Simulation summary

Within RPBE, CdAg3(0001) in P63/mmc (film 4.8 angstroms in thickness) (remark: doubtful: it includes the strain energy of another functional's geometry) is found to have a surface energy of 0.42 J/m2. WTiCP(11-20) in R3m (film 9.4 angstroms in thickness) was studied in DFT-PBE (remark: doubtful: it includes the strain energy of another functional's geometry), where its surface energy equals 2.11 J/m2. Within AM05, orthorhombic ZnSiN2(100) (film 5.2 angstroms in thickness) (remark: doubtful: it includes the strain energy of another functional's geometry) is found to have a surface energy of 2.01 J/m2. Si4CGe3(010) in Cm (film 3.7 angstroms in thickness) was studied in r²SCAN+D3(BJ)-ATM (remark: doubtful: it includes the strain energy of another functional's geometry), where its surface energy equals 0.95 J/m2. Within DFT-PBE, Nb5Ti2(110) in C2/m (film 4.5 angstroms in thickness) is found to have a surface energy of 2.14 J/m2. The (0001) surface of GaP in R-3m (6.3 Å film) was studied in PET-OMat-S (machine-learned potential), where its surface energy equals 0.73 J/m2. Measurements on GaP (F-43m) find a surface energy of 0.94 J/m² ((110) face, fracture energy, fracture experiments). Within PBE+D3, CuAu-type BiNa(110) (film 9.6 angstroms in thickness) is found to have a surface energy of 0.45 J/m2. The (11-20) surface of Al5P2As3 in R3m (4.0 Å film) was studied in SevenNet-0 (machine-learned potential), where its surface energy equals 0.52 J/m2. The (010) surface of YScN2 in C2/m (6.6 Å film) was studied in DFT (LDA) (remark: doubtful: it includes the strain energy of another functional's geometry), where its surface energy equals 2.53 J/m2. Al2PAs(11-20) in R3m (film 13.8 angstroms in thickness) was studied in revTPSS (remark: doubtful: it includes the strain energy of another functional's geometry), where its surface energy equals 0.82 J/m2. The (110) surface of WGeSi in I4mm (11.6 Å film) was studied in PET-MAD-S 1.6 (machine-learned potential), where its surface energy equals 1.75 J/m2. NbMnP2(10-10) in P-3m1 (film 8.6 angstroms in thickness) was studied in DFT-PBE, where its surface energy equals 1.41 J/m2. The (110) surface of Ti2AgIn in P4mm (9.3 Å film) was studied in DFT (LDA), where its surface energy equals 1.46 J/m2. The (11-20) surface of SrBi2O6 in P-31m (11.1 Å film) was studied in DFT-PBEsol, where its surface energy equals 1.00 J/m2. Within SevenNet-0+D3(BJ) (machine-learned potential), high-temperature tetragonal NbPO5(100) (film 12.9 angstroms in thickness) is found to have a surface energy of 1.25 J/m2. Within DFT-PBEsol, the (110) surface of TiVMnCo in P4mm (8.2 Å film) is found to have a surface energy of 2.62 J/m2. Within PET-OMAD-S+D3(BJ) (machine-learned potential), AlAgSSe(010) in Cc (film 12.2 angstroms in thickness) is found to have a surface energy of 0.68 J/m2. NbP(110) in I41md (film 10.6 angstroms in thickness) was studied in DFT (r2SCAN) (remark: doubtful: it includes the strain energy of another functional's geometry), where its surface energy equals 2.24 J/m2. The (11-20) surface of SnGe2SeTe2 in P3m1 (8.3 Å film) was studied in DFT (LDA), where its surface energy equals 0.42 J/m2. Mo5W2(001) in C2/m (film 5.2 angstroms in thickness) was studied in DFT-PBE (remark: doubtful: it includes the strain energy of another functional's geometry), where its surface energy equals 3.34 J/m2. ZrGe(010) in Pnma (film 3.9 angstroms in thickness) was studied in DFT-PBE, where its surface energy equals 1.52 J/m2. Within DFT (LDA), NiCoFe(100) in C2/m (film 11.9 angstroms in thickness) is found to have a surface energy of 2.49 J/m2. SiO2(010) in Pna21 (film 14.3 angstroms in thickness) was studied in SevenNet-l3i5 (machine-learned potential), where its surface energy equals 1.88 J/m2. When SiO2 (amorphous) is measured, the mean surface energy is 0.26 J/m² (296 K, total surface energy (enthalpy), heat of solution). Within PET-OMat-S (machine-learned potential), the (100) surface of AgInSe2 in P4/nmm (5.9 Å film) is found to have a surface energy of 0.40 J/m2. Within DFT-PBEsol, GaRuZrMg(110) in F-43m (film 4.5 angstroms in thickness) is found to have a surface energy of 1.49 J/m2. Within DFT (r2SCAN), the (001) surface of RhTe2 in Pa-3 (12.9 Å film) is found to have a surface energy of 0.44 J/m2. CrB-type NiZr(001) (film 10.0 angstroms in thickness) was studied in SevenNet-0 (machine-learned potential), where its surface energy equals 1.72 J/m2. Within DFT (r2SCAN), RhB(10-10) in P63/mmc (film 5.8 angstroms in thickness) (remark: doubtful: it includes the strain energy of another functional's geometry) is found to have a surface energy of 2.46 J/m2. A (110)-oriented surface of clausthalite (PbSe) (film 6.6 angstroms in thickness) was studied in revTPSS (remark: doubtful: it includes the strain energy of another functional's geometry), where its surface energy equals 0.58 J/m2. Cd5S4Se(11-20) in R3m (film 4.2 angstroms in thickness) was studied in DFT (r2SCAN), where its surface energy equals 0.37 J/m2. The (100) surface of Ga2PAs in C2/m (13.1 Å film) was studied in PBEsol+D3, where its surface energy equals 1.28 J/m2. Within DFT (r2SCAN), Ga2AlB3N6(010) in Cm (film 8.6 angstroms in thickness) (remark: doubtful: the cells may differ in a second way, such as a distortion that only some of them made, so their differences needn't come from the stated change) is found to have a surface energy of 0.07 J/m2.